First-principles data

DFT (PBEsol) run on polar orthorhombic (Pca21) Hf0.5Zr0.5O2 with Be on 3.12% of the cation sites and compensating vacancies on 1.56% of the O sites, film orientation (001), biaxial strain -2%, one Zr16Hf15BeO63 SQS, switching path: uniform, polar ↔ spacer layer swap (remark: not checked against measurements) finished: ΔEsw (switching barrier) = 52.8 meV per formula unit, energy of the switched state referenced to the as-built state, dopants staying on the same sites = 13.5 meV per formula unit, spontaneous polarisation along c, taken as half the switched charge = 53.5 μC/cm²